First-principles data

Mg_Si in Si-I (charge 0, spin 1, about C3v symmetry, nucleus: Si with 4 Si at 2.35 to 2.36 Å, 5.81 Å from the atom with the most spin, mean of 6 alike) was studied in DFT-HSE06 (remark: the isotropic part lacks core polarization), where its ²⁹Si isotropic hyperfine coupling constant equals -2.90 MHz and its axial component b of the ²⁹Si hyperfine tensor (A∥ = a + 2b) equals -1.13 MHz.
Within DFT-HSE06, Ge_Si–H_i in 4H-SiC (4H polytype, charge 0, spin 1/2, on the quasi-cubic site of Si, about Cs symmetry, nucleus: Si with 4 C at 1.89 to 1.91 Å and 1 H at 1.93 Å, 1.93 Å from the atom with the most spin) (remark: this charge is never the stable one; the isotropic part lacks core polarization) is found to have a ²⁹Si isotropic hyperfine coupling constant of -31.2 MHz and an axial component b of the ²⁹Si hyperfine tensor (A∥ = a + 2b) of 0.71 MHz.
Within r2SCAN on HSE06 geometries, interstitial Au in β-Si3N4 [P63/m] (charge 0, spin 1/2, about C3h symmetry, nucleus: Si with 4 N at 1.73 to 1.77 Å, 2.7 Å from the atom with the most spin, mean of 3 alike) (remark: the isotropic part lacks core polarization) is found to have a ²⁹Si isotropic hyperfine coupling constant of 5.11 MHz and an axial component b of the ²⁹Si hyperfine tensor (A∥ = a + 2b) of -0.63 MHz.